DFT results

Zr solute at the Σ13 (320)/[001] symmetrical tilt grain boundary of fcc Cu, solute concentration at the boundary of 1 atom/0.69 nm²; DFT (PBEsol) (remark: the same calculation in r2SCAN missed its lab check); lowest segregation energy, referenced to a substitutional site in bulk Cu (negative values favour segregation): -1.28 eV